DFT results

At the r2SCAN level, KAu3S2 in C2/m (+2.25% uniaxial strain along [001], other dimensions held) shows an average electron effective mass of 0.37 mₑ.
At the PBEsol level, monoclinic Ta3VO10 in Pm ((001) in-plane biaxial strain of +1.5%) (remark: doubtful) shows an average electron effective mass of 3.36 mₑ.
At the PBE+D3(BJ) level, orthorhombic selenium(IV) oxide (SeO2) in Pmc21 (remark: doubtful) shows an average electron effective mass of 0.99 mₑ.
According to PBE+D3(BJ), tetragonal MgSnO2 in P4mm has an average electron effective mass of 0.50 mₑ.
According to PBE, KCr3O8 in C2/m (-1% uniaxial strain along [001]) has an average electron effective mass of 1.12 mₑ.
According to PBE, monoclinic ordered Hf0.5Ti0.5O2 in Cm ((010) in-plane biaxial strain of +3%) (remark: doubtful) has an average electron effective mass of 3.58 mₑ.
According to r2SCAN, a 2D form of Ga3TeSeS has an average electron effective mass of 0.22 mₑ.
According to PBEsol, monoclinic ordered Si0.25Ge0.75O2 in C2 has an average electron effective mass of 0.50 mₑ.
According to r2SCAN, hexagonal K5NaTe3 in P-62m has an average electron effective mass of 0.28 mₑ.
At the optB88-vdW level, zinc-blende titanium monocarbide in F-43m shows an average electron effective mass of 0.65 mₑ.
At the PBEsol level, Rb4GeS4 in P-43m (-4.5% biaxial strain in the (001) plane, other dimensions held) shows an average electron effective mass of 0.47 mₑ.
According to LDA, rhombohedral ScZnInO4 in R3m (sheared by +4.5% between the [0001] and [1-100] axes) has an average electron effective mass of 0.26 mₑ.
At the r2SCAN level, monoclinic Sc3GaAl2N6 in Cm (at the lattice parameters of Sc3InAl2N6) shows an average electron effective mass of 0.27 mₑ.
According to PBEsol, cubic Sr2GaSbO6 in Fm-3m has an average electron effective mass of 0.19 mₑ.
At the LDA level, orthorhombic CdZn6O7 in Imm2 shows an average electron effective mass of 0.07 mₑ.
At the RPBE level, ScSi2NbO8 in I-4m2 (+1.2% biaxial strain in the (001) plane) (remark: doubtful) shows an average electron effective mass of 2.15 mₑ.
According to SCAN, TiSiO4 in Pmn21 has an average electron effective mass of 1.24 mₑ.
According to PBEsol, LiCuCl2 in P4/mmm has an average electron effective mass of 0.33 mₑ.
According to PBE, monoclinic InAl2N3 in Cm (+1.6% biaxial strain parallel to (100), zero out-of-plane strain) has an average electron effective mass of 0.20 mₑ.
According to PBE+D3(BJ), SnPtS4 in P-3m1 has an average electron effective mass of 0.41 mₑ.
According to GLLB-SC, beta-silicon nitride has an average electron effective mass of 0.42 mₑ. Experimentally, Si3N4 (amorphous) has an electron mass of 0.5 m_e (film, approximate value).
At the r²SCAN+D3(BJ) level, trigonal HfSnSSe3 in P3m1 ((0001) in-plane biaxial strain of -1%) shows an average electron effective mass of 0.39 mₑ.
At the revPBE+D3 level, monoclinic Mg3Cd4HgSe8 in Pm ((010) in-plane biaxial strain of +1%) shows an average electron effective mass of 0.12 mₑ.
At the r2SCAN level, tetragonal MgGeO2 in P4/nmm shows an average electron effective mass of 0.52 mₑ.